{"compound": "monoclinic AuSi4Sb2", "space_group": "#12", "method": "optB88-vdW", "density of states within about 0.2 eV of the Fermi level [states/eV per atom]": 0.315}
{"compound": "Sn2TaSe4Te2", "space_group": "P3m1", "method": "LDA", "density of states within about 0.2 eV of the Fermi level [states/eV per atom]": 0.612}
{"compound": "Ru3Ni", "space_group": "I4/mmm", "system": "at 2 GPa", "method": "PBEsol", "remark": "doubtful", "density of states within about 0.2 eV of the Fermi level [states/eV per atom]": 1.334}
{"compound": "cubic Ni2Sc", "space_group": "#227", "method": "r2SCAN", "density of states within about 0.2 eV of the Fermi level [states/eV per atom]": 0.677}
{"compound": "orthorhombic ScSiSe3", "space_group": "#36", "method": "r²SCAN+rVV10", "density of states within about 0.2 eV of the Fermi level [states/eV per atom]": 0.184}
{"compound": "tetragonal Ru4W", "space_group": "#87", "system": "lattice parameters set to WAl4 values", "method": "HSE12s", "density of states within about 0.2 eV of the Fermi level [states/eV per atom]": 0.809}
{"compound": "monoclinic CoNb2Sb", "space_group": "#11", "method": "r2SCAN", "density of states within about 0.2 eV of the Fermi level [states/eV per atom]": 0.597, "spin polarisation near the Fermi level [%]": -3.10, "shear modulus (Hill average) [GPa]": 69.17, "Young's modulus (Hill average) [GPa]": 179.6, "largest spin moment on one atom [μB]": 1.238, "Poisson's ratio (Hill average)": 0.298}
{"compound": "cubic Cr2WNb", "space_group": "#225", "method": "HSE06", "density of states within about 0.2 eV of the Fermi level [states/eV per atom]": 0.565, "mean Fermi velocity [10⁵ m/s]": 5.521}
{"compound": "tetragonal Ge2Si", "space_group": "#139", "system": "initial space group I4/mmm", "method": "AM05", "density of states within about 0.2 eV of the Fermi level [states/eV per atom]": 0.421, "mean Fermi velocity [10⁵ m/s]": 11.88}
{"compound": "rhombohedral Pb2Au2Mg2Sr", "space_group": "#166", "method": "r2SCAN", "density of states within about 0.2 eV of the Fermi level [states/eV per atom]": 0.287}
{"compound": "rhombohedral Al4N3P", "space_group": "#160", "method": "r2SCAN", "density of states within about 0.2 eV of the Fermi level [states/eV per atom]": 0.088}
{"compound": "tetragonal Al3PtRu2", "space_group": "#123", "method": "PBEsol+SOC", "density of states within about 0.2 eV of the Fermi level [states/eV per atom]": 0.496}
{"compound": "tetragonal GaPtTi4", "space_group": "#97", "method": "PBEsol", "density of states within about 0.2 eV of the Fermi level [states/eV per atom]": 1.284}
{"compound": "trigonal CuNi3Ca2SiGe", "space_group": "#156", "method": "PBEsol", "density of states within about 0.2 eV of the Fermi level [states/eV per atom]": 0.512, "shear modulus (Hill average) [GPa]": 43.88, "Young's modulus (Hill average) [GPa]": 111.5, "elastic constant C11 [GPa]": 216.6, "elastic constant C12 [GPa]": 74.65, "elastic constant C13 [GPa]": 24.07}
{"compound": "tetragonal Ta2PbBaO6", "space_group": "#123", "method": "r2SCAN", "density of states within about 0.2 eV of the Fermi level [states/eV per atom]": 0.339}
{"compound": "LiZr3O6", "space_group": "Cm", "method": "r2SCAN", "density of states within about 0.2 eV of the Fermi level [states/eV per atom]": 0.358}
{"compound": "monoclinic NbTe2", "space_group": "#12", "system": "under biaxial strain of +3% in the (010) plane", "method": "PBEsol", "density of states within about 0.2 eV of the Fermi level [states/eV per atom]": 0.412, "energy relative to the unstrained cell [meV/atom]": 10.79, "mean in-plane stress, positive in tension [GPa]": 2.400}
{"compound": "Zn2GeAs3", "space_group": "Cm", "system": "on the lattice of Zn2SnAs3", "method": "HSE06", "density of states within about 0.2 eV of the Fermi level [states/eV per atom]": 0.390}
{"compound": "tetragonal GaZn2AuBa", "space_group": "#107", "method": "r2SCAN", "density of states within about 0.2 eV of the Fermi level [states/eV per atom]": 0.503, "shear modulus (Hill average) [GPa]": 15.56, "Young's modulus (Hill average) [GPa]": 42.97, "elastic constant C11 [GPa]": 107.2, "elastic constant C12 [GPa]": 21.19, "elastic constant C13 [GPa]": 51.61}
{"compound": "tetragonal CuThSbO", "space_group": "#129", "method": "r2SCAN", "density of states within about 0.2 eV of the Fermi level [states/eV per atom]": 0.046}
{"compound": "cubic InFeSc3", "space_group": "#221", "system": "lattice parameters set to La3FeIn values", "method": "r²SCAN-L", "density of states within about 0.2 eV of the Fermi level [states/eV per atom]": 0.953, "spin polarisation near the Fermi level [%]": 7.22, "largest spin moment on one atom [μB]": 1.260}
{"compound": "orthorhombic PtRu2W", "space_group": "#38", "system": "under biaxial strain of -3% in the (001) plane", "method": "HSE12s", "density of states within about 0.2 eV of the Fermi level [states/eV per atom]": 0.429}
{"compound": "bcc Sn", "system": "at a pressure of 3 GPa", "method": "HSE03", "density of states within about 0.2 eV of the Fermi level [states/eV per atom]": 0.507, "mean Fermi velocity [10⁵ m/s]": 16.92}
{"compound": "orthorhombic InAu", "space_group": "#62", "system": "under uniaxial strain of +1.2% in the [100] direction", "method": "r²SCAN+SOC", "density of states within about 0.2 eV of the Fermi level [states/eV per atom]": 0.288, "energy relative to the unstrained cell [meV/atom]": 0.631, "uniaxial stress, positive in tension [GPa]": 0.657}